First-principles data

Crystal  Symmetry  Theory  Remark  Result  experiment
rutile iridium(IV) oxide  -  r2SCAN+rVV10  -  E$_{form}$ -1.0 eV/atom  formation enthalpy -241.5 kJ/mol (298 K)
SRO327  Cmc2$_1$, orthorhombic  r2SCAN meta-GGA  the magnetic order is undecided  total magnetic moment per atom 0.3 μ_B/atom  -